Computed values

- Zn₈SeTe₇ (space group P3m1, #156), (101̄0) in-plane biaxial strain of -3%: Stillinger-Weber (force field) lowest ω_opt(Γ) (< 0 if imaginary) 23.30 cm-1